DFT results

Formula; Case; Theory; Remark; Initial-state Ga 1s binding-energy shift (relative to its element's mean in the defect-free film) [eV]; Initial-state Ga 1s binding-energy shift (relative to the same atom without the defect) [eV]
amorphous InGaZnO4 of low density (5.24 g/cm³); "Ga atom (bonded to 4 O; 3.37 Å from the defect) at interstitial H (charge -1; as H on metal; nearest metals Ga at 1.6 Å, Zn at 1.7 Å, In at 3.3 Å, Ga at 3.4 Å and In at 3.4 Å)"; r2SCAN meta-GGA; "not checked against measurements; a learned potential made the glass; usually not the lowest form at this charge; without the cell's charged background, about 0.2 eV higher per unit of positive charge; with the core hole its sign may differ"; -0.13; -0.05